[G0W0+BSE] MgSiO3 in R32, P = 6 GPa: refractive index at 589 nm including excitonic effects = 1.735; vs experiment: MgSiO3 (clinoenstatite, P21/c) at ambient pressure: refractive index = 1.654 (at 589 nm)
[G0W0+BSE] AlN in F-43m, +0.75% uniaxial strain along [111]: refractive index at 589 nm including excitonic effects = 2.201; vs experiment: unstrained AlN (phase not stated): refractive index = 2.2 (single crystal, approximate, nearly constant over 400-600 nm)